Simulation summary

| Crystal | Symmetry | Case | Functional | Remark | Magnetic moment (q = 0) [μB] |
|---|---|---|---|---|---|
| zinc-blende GaAs | F-43m | Be on Ga's site next to a vacancy of Ga | HSE06 hybrid DFT | Be_Ga–v_Ga(0) can rearrange into a lower defect; the host may rearrange around Be_Ga–v_Ga(0); Be_Ga–v_Ga can rearrange into a lower defect; another spin is within 0.1 eV | 0 |